Simulation summary

1. reaction Ni(CH2CHCH2)(Cp)* → Ni(Cp)* + CH2CHCH2* on Ni/Si-terminated NiSi(111) precovered with 1.9 (Cp) per nm², 1.54 nm² cell: RPBE//rev-vdW-DF2 (remark: DFT didn't follow the whole path) activation barrier from the adsorbed reactant 0.14 eV, energy of the transition state relative to the gas-phase reactant -0.07 eV
2. reaction Rh(cod)(Cp)* → Rh(cyclo[CH2CH2CHCHCH2CHCHCH])(Cp)* + H* on Rh(211) precovered with 7.3 CO per nm², 1.78 nm² cell, cod: 1,5-cyclooctadiene: optB88-vdW//rev-vdW-DF2 (remark: the same calculation in rev-vdW-DF2 missed its lab check on clean surfaces' barriers; an adsorbate's ring lies on the surface, and has nearly left its metal; the barrier may be far too high, as the path may not begin at the reactant's lowest pose) activation barrier from the adsorbed reactant 1.11 eV
3. Ta(CH₃)(NH₂)Cl₂* decomposition to Ta(CH₃)Cl₂* and NH₂* over the N-terminated (101̄1) facet of epsilon-TaN: optB88-vdW//rev-vdW-DF2 (remark: the same calculation in rev-vdW-DF2 missed its lab check) activation barrier from the adsorbed reactant 0.74 eV
4. the reaction cyclo[CCCHCHCHCH]* → CCHCHCHCHC* on Si-terminated Mo5Si3(110): optB88-vdW//rev-vdW-DF2 (remark: the same calculation in rev-vdW-DF2 missed its lab check) activation barrier from the adsorbed reactant 1.61 eV
5. formation of 2 NH₂* from N₂H₄* on Mo(321) at a precoverage of 3.6 N(CH₃)₂ nm⁻², 1.11 nm² cell: optB88-vdW//rev-vdW-DF2 (remark: the same calculation in rev-vdW-DF2 missed its lab check on clean surfaces' barriers) activation barrier from the adsorbed reactant 0.36 eV, reverse activation barrier from the separately adsorbed products 3.50 eV, energy of the transition state less that on the clean surface, both relative to the gas 0.91 eV
6. transfer of one chlorine atom from CoCl₂* to the surface, leaving CoCl*, on Co/Si-terminated CoSi(100) with Si preadsorbed at an areal density of 13.7 nm⁻², 1.17 nm² cell: rev-vdW-DF2 (remark: this method missed its lab check on clean surfaces' barriers; it may split as it lands; the saddle has no imaginary mode on a rigid slab) activation barrier from the adsorbed reactant 0.07 eV
7. loss of one O atom from adsorbed HCOOH to the Ru(101̄5) surface, leaving CHOH* and O*, at a CO precoverage of 8.9 per nm², 1.35 nm² cell: rev-vdW-DF2 (remark: this method missed its lab check on clean surfaces' barriers; the layer rearranges into a higher form than its reference, and a lower one may exist; the barrier may be too high, as the path starts above the reactants' lowest state; the search may have missed a lower arrangement of the layer) activation barrier from the adsorbed reactant 1.29 eV, reverse activation barrier from the separately adsorbed products 0.94 eV
8. CH₂NCH₂* → CH₂NCH* + H* on Pt(111): optB88-vdW//rev-vdW-DF2 (remark: the same calculation in rev-vdW-DF2 missed its lab check) activation barrier from the adsorbed reactant 0.87 eV